DFT results

With r2SCAN, we obtain for K2VI3F in Immm a largest local spin magnetic moment μ_spin of 2.411 μB.

Calculations on Mg3N2 in P63/mmc (-1.5% biaxial strain in the (0001) plane) with SG4 yield an elastic strain energy of 5.330 meV/atom and a direction-averaged in-plane stress σip (positive for tension) of -4.587 GPa.

With HISS+SOC, we obtain for NaCl-type GaTe (-3% uniaxial strain along [111]) a density of states within about 0.2 eV of the Fermi energy of 0.378 states/eV per atom, a ⟨vF⟩ of 11.56 10⁵ m/s, an elastic strain energy of -1.025 meV/atom and a uniaxial stress (tension positive) of -0.042 GPa.

With LDA+U, we obtain for MgMnTeO6 in P312 (remark: not the ground state) a net magnetization of 0.3 Bohr magnetons per atom.

With r2SCAN, we obtain for Rb3Cu2I5 in Immm a volume of 37 Å³ per atom.

Calculations on TiNi4Ga in Cmmm with HSEsol yield a theoretical E_gap of 0.0 eV.

Calculations on ZrMoZn4 in F-43m (+1% biaxial strain in the (111) plane, other dimensions held) with PET-OMat-S (machine-learned potential) yield an elastic strain energy of 2.874 meV/atom and a direction-averaged in-plane stress σip (positive for tension) of 2.885 GPa.

Calculations on MgRh2NiC in P4/mmm with HSE06 yield a density of states within about 0.2 eV of the Fermi energy of 0.082 states/eV per atom, a modulus of rigidity (Hill average) of 103.4 GPa, a Young's modulus (Voigt–Reuss–Hill average) of 267.4 GPa, a C11 of 411.4 GPa, a C12 of 149.4 GPa and a C13 of 123.2 GPa.

Calculations on Li2CdIn in F-43m with BEEF-vdW yield an enthalpy of formation of -0.3 eV/atom.

Calculations on ScCo2CSi in Fmm2 with r2SCAN yield a volume of 11 Å³ per atom.

Calculations on InGaSSe in P63mc with r2SCAN+D3(BJ) yield an enthalpy of formation of -0.7 eV/atom.

Calculations on InAlMo2O8 in P-3m1 with SevenNet-l3i5 (machine-learned potential) yield a volume of 18 Å³ per atom.

Calculations on BaCaAgAu2 in I-4m2 with LDA+SOC yield a density of states within about 0.2 eV of the Fermi energy of 0.460 states/eV per atom.

With r2SCAN, we obtain for ZnAu2Al in P4/mmm (on the lattice of MgAu2Al) a ⟨dNN⟩ of 2.780 Å and a ⟨d⟩ from the Zn site to its 14 NNs of 2.998 Å.

With PET-OMAD-S (machine-learned potential), we obtain for δ′-Ti2N (-2% biaxial strain in the (100) plane) an elastic strain energy of 10.16 meV/atom and a direction-averaged in-plane stress σip (positive for tension) of -6.774 GPa.

With HSE06, we obtain for ZnHfO3 in R-3 a theoretical minimum direct band gap of 5.998 eV.

With LDA, we obtain for HfZrMoGa in P4mm an enthalpy of formation of -0.4 eV/atom.

Calculations on RbK2ScCl6 in R-3 with r2SCAN (remark: without LO-TO splitting) yield a maximum zone-center phonon frequency (no LO-TO splitting) of 282 cm^-1.

Calculations on BiN2F5 in Immm (+3.6% shear strain between [010] and [100]) with HSE06+D3(BJ) (remark: doubtful: the differences between the cells may be largely numerical noise or rounding; without LO-TO splitting) yield a maximum zone-center phonon frequency (no LO-TO splitting) of 2478 cm^-1.

Calculations on AgCoZnGa in F-43m (on the lattice of IrCoZnGa) with PBEsol+DMFT yield a largest paramagnetic-state d-shell local moment at long times of 0.372 μB, a maximum short-time (τ = 0) d-shell moment of 1.360 μB and a quasiparticle mass renormalization of 1.572.

Calculations on Ca3TaO4 in P2/c with HISS yield a density of states within about 0.4 eV of the Fermi energy of 0.087 states/eV per atom.

Calculations on Ba2MgCdZn2Se6 in C2/m with LDA yield a volume of 24 Å³ per atom.

With GW (G0W0@r2SCAN), we obtain for Mg2ZnO3 in Immm a theoretical minimum direct band gap of 5.915 eV.

With r2SCAN+rVV10, we obtain for AsGaO2S in P4mm an average electron effective mass of 0.26 m0.